First-principles data

the aqueous cleavage of the Si-Si bond of Si(OH)3-SiH3 (a cluster model of silicon) by HF, 1 further explicit water, etchant at 1 mol/L, an alternative to the lowest path found, associative path by r2SCAN-D4/SMD//B3LYP-D4 (remark: this method missed its lab check) => effective activation Gibbs energy at 25 °C (maximum rise above the lowest preceding minimum, reactants included) 96.3 kJ mol⁻¹
the second intermediate in the aqueous cleavage of the Ge-O bond of Ge(OGeH3)(OH)2-OGeH3 (a cluster model of GeO2) by HF, 3 further explicit waters, etchant at 1 mol/L, associative path; at this point: adduct by ωB97M-V/SMD//B3LYP-D4 => WBI(Ge–O_leaving) 0.45, IAO partial charge of the central Ge 1.76 e, IAO charge on the leaving O -0.79 e, WBI of the newly formed Ge–F bond 0.48
dissociative ionization of gaseous VOCl into VCl + O⁺ + 2 e⁻ by electron impact by r2SCAN-D4//ωB97X-D3(BJ) (remark: not checked against measurements) => thermodynamic threshold energy at 0 K 20.15 eV
gas-phase SiF$_2$Cl$_2$ fragmenting into SiFCl$_2$ and atomic fluorine by r2SCAN-D4//ωB97X-D3(BJ) (remark: not checked against measurements) => D_0 6.58 eV
baddeleyite-type HfO$_2$, N dopant on an O site (N$_{\mathrm{O}}$), charge +2, spin 1/2, on the O site with 3 Hf at a mean 2.08 Å, about C1 symmetry, nucleus: O with 1 N at 1.39 Å and 3 Hf at 2.26 to 2.28 Å, 1.39 Å from the atom with the most spin by r2SCAN on HSE06 geometries (remark: in a test radical the isotropic part was over 25% off the all-electron value) => ¹⁷O Fermi contact term -23.5 MHz, axial component of the ¹⁷O hyperfine tensor, (A∥ − A$_{iso}$)/2 -20.8 MHz
an α-In2Se3-type monolayer of In2S3, in a form with sixfold metals and the middle anion moved towards a lower metal, on the polar form's lattice by r2SCAN+rVV10 (remark: not checked against measurements) => ΔE relative to the polar phase -25.54 meV per 5-atom cell
4H-SiC (P6$_3$mc), Ni dopant on a Si site (Ni$_{\mathrm{Si}}$), 4H polytype, charge -1, spin 3/2, on the hexagonal site of Si, about C3v symmetry, nucleus: C with 3 Si at 1.84 to 1.85 Å and 1 Ni at 1.99 Å, 1.99 Å from the atom with the most spin by r2SCAN on HSE06 geometries (remark: in a test radical the isotropic part was over 25% off the all-electron value) => carbon-13 contact hyperfine coupling 20.1 MHz, b(¹³C) (where A∥ = a + 2b) 5.82 MHz
NH$_3$-assisted Mo-O hydrolysis step in aqueous etching of MoO$_3$ (modeled by the MoO$_2$(OH)-OMoO$_2$OH cluster), 3 extra explicit H2O, [etchant] = 1 M, hydrolysis pathway by LC-ωPBE-D3(BJ)/SMD//B3LYP-D4 (remark: this method missed its lab check; the metal has fewer neighbors than in many solids, so may react far more easily than its film; the metal may hold too few waters; ωB97M-V's barriers on metals are below measured ones; forms with a further bridge, which can be much lower, were left out) => effective activation Gibbs energy at 25 °C (maximum rise above the lowest preceding minimum, reactants included) 36.3 kJ mol⁻¹, log₁₀(k$_{TST}$/s⁻¹) per bond (25 °C, [etchant] = 1 M) 6.4
amorphous In-Ga-O with In:Ga = 1:5, O atom (bonded to 2 In and 2 Ga; to 1 In and 2 Ga without the defect; 3.98 Å from the defect) at an O vacancy holding two H (charge +2; as one H on metal and a hydroxyl; the missing O was bonded to 3 Ga; nearest metals Ga at 2.0 Å, Ga at 2.2 Å, Ga at 2.6 Å, Ga at 3.2 Å and Ga at 3.4 Å) by r²SCAN (remark: such values missed their lab check; a learned potential made the glass; the sign means little, as η is near 1) => ¹⁷O NMR quadrupolar coupling parameter C_Q -2.06 MHz, electric-field-gradient (EFG) asymmetry η 0.98
Zr$_2$Si (I4/mcm), single-crystalline, (110) top surface, in-plane current with I ⟂ [001], specularity parameter p = 0 at all surfaces by r2SCAN + a Boltzmann size-effect model (remark: not checked against measurements; its bulk resistivity comes from a calculation that missed its lab check) => resistivity at 295 K for a film thickness of 5 nm 55.6 uOhm cm, resistivity at 295 K for a film thickness of 10 nm 44.0 uOhm cm, resistivity at 295 K for a film thickness of 20 nm 37.7 uOhm cm
the second intermediate in the aqueous cleavage of the Si-Si bond of SiH2(OH)-SiH2F (a cluster model of silicon) by OH⁻, 3 further explicit waters, etchant at 1 mol/L, associative path; at this point: with the bond broken and a new group on the center by ωB97M-V/SMD//B3LYP-D4 => IAO partial charge of the central Si 1.37 e, IAO charge on the leaving Si 0.28 e
α-cristobalite SiO2(101) with 4.9 single silanols per nm², gain peak (mostly the C-O stretch of CO bonded to Mo; the 4th highest in wavenumber of 4 such) in the infrared difference spectrum (after less before, reacting groups only, field normal to the surface, 20 cm-1 line width) of the step Mo(CO)6 → Mo(CO)5* + CO, 1.6 nm² cell by r2SCAN+rVV10 (remark: such values missed their lab check in r2SCAN+rVV10; the product may have lower forms) => wave number (harmonic) 1974 1/cm
BH on the (0001) surface of ruthenium by rev-vdW-DF2 => net atoms-in-molecules (AIM) charge of the adsorbate -0.02 e, ΔΦ upon adsorption (1 adsorbate per 1.02 nm²) 0.06 eV, upper end of the adsorbate's harmonic vibrational spectrum 2489 1/cm
amorphous indium gallium zinc oxide with an atomic ratio of In:Ga:Zn = 4:1:1, O atom (bonded to 4 In; 2.38 Å from the defect) at an O vacancy (charge +2; the missing O was bonded to 4 In; nearest metals In at 2.2 Å, In at 2.2 Å, In at 2.7 Å, In at 3.4 Å and In at 3.7 Å) by r²SCAN (remark: such values missed their lab check; a learned potential made the glass; includes a lasting rearrangement of the glass) => ¹⁷O NMR quadrupolar coupling parameter C_Q -3.04 MHz, electric-field-gradient (EFG) asymmetry η 0.85
antipolar orthorhombic (Pbca) HfO2 with La on 12.5% of the cation sites, Ge on 6.25% of the cation sites and compensating vacancies on 3.12% of the O sites, stress-free, one quasi-random Hf26La4Ge2O62 cell by r2SCAN+rVV10 => effective CN of O 3.1, average bond distance of O to its bonded neighbors 2.108 Å
OH-covered monoclinic ZrO$_2$($\bar{1}$11) (2.3 terminal OH nm⁻², 2.3 bridging OH nm⁻², 2.3 H$_2$O nm⁻²), band of the torsion of OH bonded to Zr (3 modes per cell), 1.3 nm² per periodic cell by r2SCAN+rVV10 (remark: not checked against measurements) => IR intensity per cell with the field normal to the surface 0.1 km/mol
clean a-InGaZnO$_4$ slab, surface Zn atom (bonded to 3 O, and to N of the adsorbate; 1.5 Å below the adsorbate-free surface's top heavy atom) beside intact adsorbed SiMe3(NMe2), adsorption density 0.86 nm⁻² by r2SCAN on r2SCAN+rVV10 geometries (remark: one small patch, and a learned potential made the glass) => Q$_{Bader}$ of Zn (ground state) 1.27 e, Bader charge on Zn in the core-hole state, including the charge of the hole 1.84 e
Ge (Fd-3m) with As on 1.56% of the Ge sites (6.8×10²⁰ cm⁻³), periodic array of neutral dopants, at the undoped r2SCAN lattice, no spin-orbit coupling, conduction band edge taken at L by TASK on r2SCAN geometries (remark: not checked against measurements) => relative band velocity at E$_F$ (doped/undoped, with the dopant-array band-folding correction) 0.96, Bloch spectral weight of the unfolded band at the Fermi level E$_F$ 86 %, relative As weight in the band's Fermi-surface states 6.3 %, projection of the pristine host band onto the atom the dopant replaces, at the Fermi surface 1.6 %
CaPt2Ge2 (P4/nmm), r2SCAN structure by LAK + Boltzmann transport with a constant relaxation time (remark: the same calculation in r2SCAN missed its lab check on Hall coefficients for a constant mean free path; the mean Hall coefficient's sign depends on the scattering that is assumed; so anisotropic that a polycrystal's value can lie far from the mean) => ordinary low-field Hall coefficient R$_H$ for B ∥ a at 295 K (negative for electrons) -0.409 ×10⁻¹⁰ m³/C, low-field ordinary Hall coefficient R$_H$ at 295 K for B ∥ c -0.412 ×10⁻¹⁰ m³/C, direction-averaged ordinary low-field Hall coefficient R$_H$ at 295 K (negative for electrons) -0.410 ×10⁻¹⁰ m³/C
CaSi$_2$ (R$\bar{3}$m), off-stoichiometric, +0.2 at.% Si by RPBE + transition-state theory with r2SCAN vibrations (remark: the same calculation in r2SCAN missed its lab check on diffusion in compounds; a lower path may exist) => activation energy for net-transport (non-tracer) diffusion of whole formula units along the c axis at 300 °C 4.75 eV, lg(D$_{∥c}$/(cm²/s)) for net, non-tracer transport of complete formula units, T = 100 °C -64.0, lg(D$_{∥c}$/(cm²/s)) for net, non-tracer transport of complete formula units, T = 300 °C -41.6, lg(D$_{∥c}$/(cm²/s)) for net, non-tracer transport of complete formula units, T = 400 °C -35.4
H-Si(110) surface with each top Si atom singly terminated, etch step (*Si)SiF3 + H2O(g) → *SiH + SiF3(OH)(g) (H2O breaking the last Si-Si back bond; once the site has reacted with 2 HF), A$_{cell}$ = 1.25 nm² by transition-state theory on HSE06-D3(BJ)//r2SCAN+rVV10 with a CCSD(T) cluster correction (remark: r2SCAN+rVV10 missed its lab check on barriers) => log10(r/s⁻¹) for barrier crossing per vacant site from the gas at 1 Torr and 25 °C -16.8, log10(r/s⁻¹) for barrier crossing per vacant site from the gas at 1 Torr and 250 °C -8.9, log10(r/s⁻¹) for barrier crossing per vacant site from the gas at 1 Torr and 600 °C -4.5, base-10 logarithm of the first-order rate constant in s⁻¹ for reaction of the adsorbed reactant at 25 °C -10.8
Nb adatom on free-standing graphene with a divacancy having 4 edge C atoms substituted by N, landing site, 70 atoms in the sheet supercell by r2SCAN+rVV10 => WF, atom side 3.63 eV
the gas-phase reaction MgClBr → MgCl + Br by ωB97M-V//PBE0-D3(BJ) (remark: not checked against measurements) => bond dissociation energy at 298 K (as an enthalpy) 397.9 kJ mol⁻¹, Gibbs free energy of reaction at 298 K and 1 bar 362 kJ mol⁻¹, Gibbs free energy of reaction at 500 K and 1 bar 336 kJ mol⁻¹, Gibbs free energy of reaction at 700 K and 1 bar 311 kJ mol⁻¹
cleavage of chlorine from surface-bound SiCl$_4$, with SiCl$_3$ and Cl both staying adsorbed, on Mo$_5$Si$_3$(110) terminated by silicon by rev-vdW-DF2 (remark: this method missed its lab check) => activation energy from the adsorbed reactant 0.53 eV, transition-state energy referenced to the vapor-phase reactant 0.13 eV